Formula	Symmetry	System	Theory	Remark	Result	experiment
β-Ga$_{2}$O$_{3}$	-	In replacing Ga neighboring H in an interstitial position, charge +1, at a 6-fold site of Ga, C1 symmetry, local vibrational mode: the 2nd highest of 3, a bend or wag of H across its bond to O	r²SCAN	-	harmonic frequency shift on replacing the defect's hydrogen with deuterium -332.6 cm^-1; ν(H)/ν(D) (harmonic, H → D at the defect) 1.378; ¹⁶O → ¹⁸O isotope shift of the harmonic frequency for an O atom 1.00 Å from the defect H atom -2.0 cm^-1	-
Cu_3 on Mo(110)-(2×1)-O (0.5 ML, threefold hollow sites)	-	lowest-energy structure found, unreacted with the surface	r2SCAN+rVV10	this method missed its lab check; rests on an intact structure that is metastable against reacting with the surface	energy to remove one atom from the cluster as an isolated adatom 0.45 eV	-
a-InGaZnO$_{4}$ at a low density of 5.24 g/cm³	-	O atom (neighbours Zn at 2.01 Å (which has 4 O), Zn at 2.01 Å (4 O), In at 2.15 Å (6 O), In at 2.24 Å (6 O); 2.38 Å from the defect) at an O vacancy (charge +2; the missing O was bonded to 2 In and 1 Zn; nearest metals In at 2.0 Å, In at 2.1 Å, Zn at 2.3 Å, Ga at 3.1 Å and Zn at 3.2 Å)	r²SCAN	not checked against measurements; a learned potential made the glass; includes a lasting rearrangement of the glass; without the cell's charged background, about 0.2 eV higher per unit of positive charge; with the core hole its sign may differ	O 1s binding energy shift in the initial-state approximation, relative to the O mean in the pristine film 0.63 eV; initial-state ΔBE(O 1s) vs. the same atom without the defect 0.93 eV	-
gaseous Si(CH2Ph)(OMe)3⁺	-	doublet, cation of: (benzyl)trimethoxysilane	ωB97X-D3(BJ)	-	zero-point energy E$_{ZP}$ 6.774 eV	-
HfCl4 adsorbed on hydroxylated monoclinic HfO2(-111), with 2.3 terminal OH and 2.3 bridging OH per nm²	-	coverage 0.76 per nm², reacted: split into HfCl3 (on Hf and O) and Cl (on Hf), 1 Hf-Cl bond opened	RPBE-D3//r2SCAN+rVV10	not checked against measurements; other products may be lower	energy change on reactive adsorption of the gas-phase molecule (negative if exothermic) -2.23 eV	-
the Σ21 (111) twist grain boundary in rock-salt TiN	-	-	r²SCAN	not checked against measurements; the work of separation may be too high; may not be converged	separation work 4.11 J/m²	-
bare copper(111)	-	reaction phenol → C6H5O* + H* (by C-H scission), lateral cell area 0.88 nm², under 10 Pa of gas	transition-state theory on r2SCAN+rVV10	this method missed its lab check on sticking probabilities; assumes that the H is carried off; with estimated vibrations	common logarithm of the net per-site reaction rate in s⁻¹ at 150 °C, competition from other reactions ignored -4.8; common logarithm of the net per-site reaction rate in s⁻¹ at 250 °C, competition from other reactions ignored -3.9; common logarithm of the net per-site reaction rate in s⁻¹ at 350 °C, competition from other reactions ignored -3.3; common logarithm of the net per-site reaction rate in s⁻¹ at 450 °C, competition from other reactions ignored -2.8	-
quartz (SiO$_{2}$)	P3$_{2}$21	B in an interstitial position, in the energetically most favorable arrangement on its migration route	r²SCAN	a rival form or path lies close; not checked against measurements	lowest diagonal component of the elastic dipole tensor in its principal axes, for charge state +3 and a Fermi level at the valence band edge (positive if it swells the crystal) -2.9 eV; elastic dipole P$_{mid}$ (intermediate eigenvalue, positive for outward expansion of the crystal), charge +3, E$_{F}$ = VBM -1.3 eV; largest principal value of the elastic dipole tensor in charge state +3 with the Fermi level at the VBM (positive for lattice expansion) -0.7 eV	-
Nb$_{5}$Ga$_{4}$	P6$_{3}$/mcm	r2SCAN-optimized geometry	r2SCAN + SOC	-	(ρ₀λ)_a, constant mean free path 29.8 ×10⁻¹⁶ Ω m²; ρ₀λ product along c (constant mean free path approximation) 23.8 ×10⁻¹⁶ Ω m²; ρλ product (constant mean free path, from the direction-averaged conductivity) 27.5 ×10⁻¹⁶ Ω m²	-
dipolar dissociation (DD) channel e⁻ + ZrCl$_{4}$ → Cl⁻ + [ZrCl$_{3}$]⁺ + e⁻ (gas phase)	-	-	ωB97M-V//ωB97X-D3(BJ)	not checked against measurements	E$_{th}$ (thermochemical, 0 K) 9.16 eV	-
SiCl$_{4}$(a) → SiCl$_{3}$(a) + Cl(a) on Si-terminated t-MoSi$_{2}$(112) predosed to a coverage of 7.3 N atoms/nm²	-	in-plane cell area 1.24 nm²	rev-vdW-DF2	the layer has a lower arrangement that the search missed; the surface itself rearranges; may include a further rebuilding of the surface	transition-state Cl–Si bond length for the bond being broken 2.16 Å; abs(ν$_{imag}$) at the TS, rigid slab 89 cm^-1; net Bader charge on the adsorbate in the activated complex -0.24 e; ΔZPE‡ (forward) -0.02 eV	-
Si-doped antipolar orthorhombic Pbca HfO$_{2}$ with 6.25% of the cation sites occupied by Si	-	in-plane cell vectors of the polar phase's (001) plane scaled by -3% biaxial strain, own orientation of lowest energy, one special quasi-random Hf$_{30}$Si$_{2}$O$_{64}$ cell	r2SCAN+rVV10	not checked against measurements	computed electronic band gap (counting any defect levels) 4.42 eV	-
ruthenium (0001) surface with adsorbed CH$_{3}$C	-	in-plane cell area 1.02 nm²	r2SCAN+rVV10//rev-vdW-DF2	-	mean formation energy per adsorbate at 9.8 per nm², against CH$_{4}$(g) and H$_{2}$(g) 1.35 eV; mean formation energy per adsorbate at 10.8 per nm², against CH$_{4}$(g) and H$_{2}$(g) 1.56 eV; mean formation energy per adsorbate at 11.8 per nm², against CH$_{4}$(g) and H$_{2}$(g) 1.78 eV	-
gas-phase reaction BMe2I → BMe2 + I	-	-	a collision-limit estimate on r2SCAN-D4//PBE0-D3(BJ)	not checked against measurements	upper bound on log10(k∞/s⁻¹) at 200 °C -21.0; upper bound on log10(k∞/s⁻¹) at 300 °C -14.4; upper bound on log10(k∞/s⁻¹) at 400 °C -9.8	-
Ru single atom on pristine GaS monolayer, free-standing	-	at the saddle point for penetration through the sheet	r2SCAN+rVV10	the highest hop lies on one face, not in the crossing	absolute out-of-plane displacement from the sheet mid-plane 3.85 Å; net atomic charge of Ru from Bader analysis 0.30 e; Hirshfeld moment on Ru 1.75 μB; total spin moment M$_{tot}$ 2 μB; shortest ruthenium–sulfur distance 2.34 Å; sheet distortion energy (E$_{dist}$) 0.20 eV	-
B-Nb2O5	C2/c	Ta on Nb's site, with the pure elements as reservoirs	HSE06	a hybrid suits this metal reservoir poorly; not checked against measurements	defect formation energy at mid-gap -0.67 eV; favored charge state for the Fermi level at the gap center 0.00 e; ΔE$_{f}$(q = 0) with the Fermi energy at the VBM -0.67 eV	-
Rh(cyclo[CH2CHCHCHCHCH])(EtCp) adsorbed on Rh(111)	-	-	rev-vdW-DF2	this method missed its lab check	formation energy referenced to solid Rh and gas-phase CH$_{4}$ and H$_{2}$ 10.48 eV	-
bare Si(001) slab with the (2×1) reconstruction	-	gain peak (mostly the symmetric Si-H stretch of SiH3 bonded to Ge) in the infrared difference spectrum (after less before, reacting groups only, field normal to the surface, 20 cm-1 line width) of the step SiH4(g) → SiH3* + H* (at neighbouring atoms of two dimers in one row (bare Si and bare Ge)), in-plane cell area of 2.4 nm²	r2SCAN+rVV10	not checked against measurements; this method's intensities are noisy on Si and Ge, and weak ones by twofold or more; the product may have lower forms	IR intensity increase ΔI per cell, as one line of the same peak height 22 km/mol	-
amorphous oxide with a metal composition of In:Ga:Zn = 1:1:4	-	Zn atom (with a share of the trapped electrons; neighbours O at 1.95, 2.00 and 2.06 Å; nearest metal In at 2.68 Å; 2.48 Å from the defect) at interstitial H (charge -1; as a hydroxyl; nearest metals Ga at 2.4 Å, Zn at 2.5 Å, Zn at 2.6 Å, Ga at 2.8 Å and Ga at 3.0 Å)	LAK on r2SCAN geometries	such values missed their lab check; a learned potential made the glass; it may ionize in a larger cell; metals trap two of the electrons, and in HSE06 such forms are almost never as stable as charge +1	⁶⁷Zn quadrupolar coupling constant C_Q 20.0 MHz; electric field gradient asymmetry parameter 0.52	-
AlH(N(CH$_{3}$)$_{3}$)* → AlH* + N(CH$_{3}$)$_{3}$* on the W(110) surface	-	-	r2SCAN+rVV10//rev-vdW-DF2	this method puts whole depositions too far uphill	reaction energy at infinite separation of the adsorbed species 0.57 eV	-
the gas-phase reaction CH3C(O)OH + cyclo[OSiH2OSiH2] → CH3C(O)OSiH2OSiH2OH	-	second reactant: a molecular model of a siloxane ring of two Si; surface modeled: silica	CCSD(T)//ωB97X-D3(BJ)	not checked against measurements	ΔH‡(298 K) relative to separated reactants on the singlet surface -26.7 kJ/mol	-
the gas-phase dissociation SnHEt → SnH + C2H5	-	-	r2SCAN-D4//ωB97X-D3(BJ)	not checked against measurements	0 K bond dissociation energy 1.89 eV	-
N diffusion away from the bulk at the Si-terminated NiSi$_{2}$(111) surface	-	2.0 × 10¹⁴ N atoms/cm², migration from the most favorable site 2.58–5.16 Å deep to the most favorable one no deeper than 2.58 Å	rev-vdW-DF2	not checked against measurements; a whole plane shifted sideways, so it may depend on the slab's size; a lower minimum on the inner side makes the barrier from there higher	overall classical barrier height (ZPE excluded) 0.45 eV; ZPE-corrected barrier minus uncorrected barrier -0.03 eV; pre-exponential factor at 300 °C 4.6e+12 s⁻¹	-
Σ51 (117)[1-10] symmetric tilt grain boundary in fcc Au	-	-	LAK + Landauer transport	the same calculation in r2SCAN missed its lab check	specific resistance 0.154 fΩ m²; mean electron reflection probability 11.9 %; G/A (Landauer) 0.7725 ×10¹⁵ S/m²	-
Y2CoGa8	P4/mmm	-	r²SCAN	-	unit-cell parameter a 4.204 Å; lattice constant c 11.027 Å	a = 4.226, c = 11.04 Å (Ho2CoGa8 type)
chromium–technetium neutral-atom pair in isolation	-	lowest-energy state found, classical scattering from the repulsive branch, Tc incident on Cr at rest, as a function of laboratory energy	scalar-relativistic r2SCAN	not checked against measurements	elastic stopping cross section at 288 eV 459 eV Å²; elastic stopping cross section at 865 eV 908 eV Å²; elastic stopping cross section at 2883 eV 1760 eV Å²; elastic stopping cross section at 8649 eV 2740 eV Å²	-
TiN(001)/a-HfO$_{2}$/TiN(001) MIM structure with 5.2 added oxygen atoms per nm²	-	O atom (bonded to 1 Si at 1.66 Å and 2 Hf at 2.09 to 2.17 Å; bonded to the added Si; 3.9 Å into the amorphous HfO2 from the electrode's outer plane) at Si on Hf's site (3.1 Å into the amorphous HfO2 from the electrode's outer plane) in a stack	LAK ΔSCF on r2SCAN geometries	atoms' shifts narrowly missed their lab check; one small model of the interface; the stack has a lower, rebuilt form; the oxide's binding energies are probably too high	Fermi-level-referenced O 1s binding energy (calibrated with one measured line) 530.38 eV	-
amorphous Al2O3 with 7.2 F per nm²	-	band of the antisymmetric Al-F stretch of F bonded to two Al (mixed with the motion of the slab's own bonds; one mode per cell), 1.1 nm² cell	r2SCAN+rVV10	not checked against measurements; one small patch, and a learned potential made the glass; less sure, as it couples to atoms that were held	I$_{IR}$ per cell (E ⊥ surface) 0.9 km/mol	-
gas-phase reaction SeHBr → SeH + Br	-	-	a collision-limit estimate on CCSD(T)//PBE0-D3(BJ)	not checked against measurements	upper bound on log10(k∞/s⁻¹) at 200 °C -6.9; upper bound on log10(k∞/s⁻¹) at 300 °C -3.1; upper bound on log10(k∞/s⁻¹) at 400 °C -0.4	-
the reaction CH3C(O)CC(CH3)O* + O* → CH3C(O)CC(CH2)O* + OH* on Ir(211)	-	-	harmonic transition-state theory on optB88-vdW//rev-vdW-DF2	the same calculation in rev-vdW-DF2 missed its lab check on barriers	log10 of the forward reaction rate per site in s⁻¹ at unit coverages and 200 °C -2.6; log10 of the forward reaction rate per site in s⁻¹ at unit coverages and 300 °C 0.0; log10 of the forward reaction rate per site in s⁻¹ at unit coverages and 400 °C 1.8; log10 of the reverse rate coefficient in s⁻¹ per surface site at 300 °C, for unit coverages of the reacting species 2.5	-
dipolar dissociation (DD) channel e⁻ + ReOF$_{4}$ → O⁻ + [ReF$_{4}$]⁺ + e⁻ (gas phase)	-	-	r2SCAN-D4//ωB97X-D3(BJ)	not checked against measurements	E$_{th}$ (thermochemical, 0 K) 14.68 eV	-
gas-phase Mo(CO)4(OH2) fragmentation yielding Mo(CO)3(OH2) and CO	-	-	r2SCAN-D4//ωB97X-D3(BJ)	not checked against measurements	0 K bond dissociation energy 1.71 eV	-